{"compound": "Ti2SrO5", "space_group": "Cmcm", "method": "DFT-r2SCAN", "formation energy per atom [eV per atom]": -3.4}
{"compound": "Ga11Nb18Mg", "space_group": "C2", "method": "DFT-r2SCAN", "magnetic moment per atom [μB/atom]": 0.0}